r2SCAN meta-GGA run on NbRh3 on 3C-SiC(110) finished: interface energy = 1.74 J/m²
r2SCAN meta-GGA run on Hf2Pd on BP(001) finished: interface energy = 0.57 J/m²
r2SCAN meta-GGA run on film of NiAs on 4H-SiC(000-1) finished: interface energy = 1.28 J/m²
r2SCAN meta-GGA run on BeCu on GaN(0001) finished: interface energy = 0.23 J/m²
r2SCAN meta-GGA run on film of Pd2Ge on Ge(111) finished: interface energy = 0.76 J/m²
r2SCAN meta-GGA run on film of YCu2 on AlP(001) finished: interface energy = -0.52 J/m²
r2SCAN meta-GGA run on ErSi on In2AsP(001) finished: interface energy = -0.08 J/m²
r2SCAN meta-GGA run on film of CoSi on Si(111), with S segregation finished: interface energy = 1.34 J/m²
r2SCAN meta-GGA run on Au2Pb on GaN(0001) finished: interface energy = 1.15 J/m²
r2SCAN meta-GGA run on film of TiNi2Ga on GaSb(100) finished: interface energy = 0.90 J/m²
r2SCAN meta-GGA run on film of TaIr3 on 4H-SiC(000-1) finished: interface energy = 1.52 J/m²
r2SCAN meta-GGA run on Y5Si3 on Si(001), with segregated Pt finished: interface energy = -0.21 J/m²